[rev-vdW-DF2] Al(CH3)3 on Al/Sc-terminated Al3Sc(111) with 8.6 preadsorbed CH3 per nm², slab cell with a surface area of 1.16 nm²: net Bader charge on the adsorbate = -0.03 e, work function change on adsorption = 0.30 eV, highest harmonic wavenumber of the adsorbate = 2996 cm-1